Calculated properties

crystal & system & theory & remark & lg(A/s⁻¹) for the forward reaction of the adsorbed reactant, T = 250 °C & log10 of the rate constant from the adsorbed state in s⁻¹ at 250 °C \\
\hline
Ru(0001) (clean surface) & reaction [C6H13S]* + Hf(NMe2)4 → NMe2* + [C6H13S]Hf(NMe2)3 (Hf(NMe2)4 = tetrakis(dimethylamido)hafnium) at a full inhibitor layer of hexanethiol (bound by HexSH → C6H13S* + ½ H2; 5.7 per nm²), less one molecule per cell,, 1.57 nm² supercell, gas pressure 10 Pa & transition-state theory on r²SCAN+rVV10 & not checked against measurements; from a constrained structure, not a true saddle; with estimated vibrations & 8.6 & -33.9 \\
methylated amorphous SiO2 (a model of SiOCH), with 2.8 Si-CH3 and 1.4 OH per nm², carrying the product of O-H* + MoOF4 → O-MoOF3* + HF & reaction MoOF3* + H2 → MoHF3(OH)*, 1.45 nm² cell, gas at 10 Pa & transition-state theory on r²SCAN+rVV10 & not checked against measurements; one patch of a glass that a learned potential made; the adsorbed and transition states count from slightly different forms of the surface; the reference surface relaxed to a lower form; the slab may have a lower form; with estimated vibrations & 11.3 & -8.8 \\
Cu(111) (clean surface) & reaction toluidine → C7H8N* + H* (by N-H scission; toluidine = p-toluidine), 0.88 nm² supercell, gas pressure 10 Pa & transition-state theory on r²SCAN+rVV10 & this method missed its lab check on sticking probabilities & 12.6 & 1.9 \\
a-TiO$_{2}$ (4.1 OH/nm²) & reaction Ru(cymene)(chd) → Ru(cymene)* + chd (Ru(cymene)(chd) = (1,3-cyclohexadiene)(p-cymene)ruthenium), 1.46 nm² supercell, gas pressure 10 Pa & transition-state theory on r²SCAN+rVV10 & this method missed its lab check on sticking probabilities; a higher saddle may lie on the way; a lower path may exist; a spin crossing wasn't calculated; one patch of a glass that a learned potential made; the saddle covers only part of the step; with estimated vibrations & 12.2 & -3.5 \\
amorphous WO3 with 4.1 OH per nm² (a model of tungsten's native oxide) & reaction Ru(tmm)(CO)3 → Ru(tmm)(CO)2* + CO (Ru(tmm)(CO)3 = tricarbonyl(trimethylenemethane)ruthenium) at a full inhibitor layer of trimethoxy(propyl)silane (bound by Si(nPr)(OMe)3 + H* → SiC5H13O2* + CH4O; 2.0 per nm²), less one molecule per cell,, 1.46 nm² cell, gas at 10 Pa & transition-state theory on r²SCAN+rVV10 & not checked against measurements; from a constrained structure, not a true saddle; one patch of a glass that a learned potential made; with estimated vibrations & 13.0 & -7.5 \\
NH$_{2}$/NH-terminated amorphous Si$_{3}$N$_{4}$ (4.3 NH$_{2}$/nm², 4.3 NH/nm²) & reaction N-H* + HfCl4 → N-HfCl3* + HCl at a full inhibitor layer of benzotriazole (bound by benzotriazole + NH2* → C6H4N3* + NH3; 3.4 per nm²), 1.16 nm² supercell, gas pressure 10 Pa & transition-state theory on r²SCAN+rVV10 & not checked against measurements; from a constrained structure, not a true saddle; its edge-sharing tetrahedra may be unusually reactive; one patch of a glass that a learned potential made; the slab has a lower form; with estimated vibrations & 10.8 & -7.0 \\
amorphous MoO3 with 4.1 OH per nm² (a model of molybdenum's native oxide) & reaction O-H* + MoOF4 → O-MoF4(OH)*, 1.46 nm² cell, gas at 10 Pa & transition-state theory on r²SCAN+rVV10 & this method missed its lab check on sticking probabilities; an upper limit; from a constrained structure, not a true saddle; one patch of a glass that a learned potential made; with estimated vibrations & 13.0 & 3.4 \\
amorphous Ta2O5 with 4.7 OH per nm² & reaction aniline → NHPh* + H* (by N-H scission), 1.27 nm² cell, gas at 10 Pa & transition-state theory on r²SCAN+rVV10 & this method missed its lab check on sticking probabilities; one patch of a glass that a learned potential made; the slab has a lower form; with estimated vibrations & 12.6 & 0.4 \\
(001)-oriented monoclinic HfO$_{2}$ with an aminated surface of 3.8 NH$_{2}$ bridges and 3.8 OH bridges per nm² & reaction aniline → NHPh* + H* (by N-H scission), 1.06 nm² supercell, gas pressure 10 Pa & transition-state theory on r²SCAN+rVV10 & this method missed its lab check on sticking probabilities; the slab has a lower form; with estimated vibrations & 12.9 & 6.1 \\
amorphous Al2O3 with 7.2 OH per nm² & reaction HBpin → B(pin)* + H* (HBpin = pinacolborane), 1.11 nm² cell, gas at 10 Pa & transition-state theory on r²SCAN+rVV10 & this method missed its lab check on sticking probabilities; includes a surface proton's move; one patch of a glass that a learned potential made; the slab has a lower form; with estimated vibrations & 12.6 & 4.5 \\
AlN(0001) with three NH$_{2}$ and one NH$_{3}$ per four surface Al atoms & reaction N-H* + Ru(EtCp)(NC4H4) → N-Ru(NC4H4)* + EtCpH (Ru(EtCp)(NC4H4) = (ethylcyclopentadienyl)(pyrrolyl)ruthenium), 1.00 nm² supercell, gas pressure 10 Pa & transition-state theory on r²SCAN+rVV10 & this method missed its lab check on sticking probabilities; a higher saddle may lie on the way; a lower path may exist; crowded by its periodic images; the polar slab has an unscreened field; with estimated vibrations & 13.6 & -10.7 \\
Mo(110) (clean surface) & reaction SiMe(NMe2)3 → C7H20N3Si* + H* (by C-H scission; SiMe(NMe2)3 = tris(dimethylamino)(methyl)silane), 1.12 nm² supercell, gas pressure 10 Pa & transition-state theory on r²SCAN+rVV10 & this method missed its lab check on sticking probabilities; with estimated vibrations & 12.7 & 9.7 \\
bare TiN(100) surface & reaction [C6H3N3]H* + RuO4 → [C6H3N3]ORuO2(OH)* at a full inhibitor layer of benzotriazole (bound by benzotriazole → C6H4N3* + ½ H2; 5.0 per nm²), less one molecule per cell,, 1.78 nm² supercell, gas pressure 10 Pa & transition-state theory on r²SCAN+rVV10 & not checked against measurements; the adsorbed precursor is ionized, so this holds only at about one per cell; with estimated vibrations & 11.7 & 2.0 \\
W(110) (clean surface) & reaction [C2H3O2]* + Mo(NMe2)4 → NMe2* + [C2H3O2]Mo(NMe2)3* (Mo(NMe2)4 = tetrakis(dimethylamido)molybdenum) at a full inhibitor layer of acetic acid (bound by AcOH → C2H3O2* + ½ H2; 7.4 per nm²), less one molecule per cell,, 1.48 nm² supercell, gas pressure 10 Pa & transition-state theory on r²SCAN+rVV10 & not checked against measurements; a structure isn't fully relaxed; from a constrained structure, not a true saddle; with estimated vibrations & 8.6 & -51.2 \\
Si(110), with one H on each top Si atom & reaction AsH3 → AsH2* + H* (opening one of the surface's Si-Si bonds), 1.25 nm² cell, gas at 10 Pa & transition-state theory on r²SCAN+rVV10 & this method missed its lab check on sticking probabilities; with estimated vibrations & 11.5 & -9.2 \\
monoclinic ZrO$_{2}$(-111), hydroxylated (4.5 bridging OH per nm²) & reaction SiMe3(NMe2) → SiMe3* + NMe2* (SiMe3(NMe2) = (dimethylamino)trimethylsilane), 1.33 nm² supercell, gas pressure 10 Pa & transition-state theory on r²SCAN+rVV10 & this method missed its lab check on sticking probabilities; includes a rearrangement of the surface; the saddle may be that of another motion; with estimated vibrations & 12.2 & -0.4 \\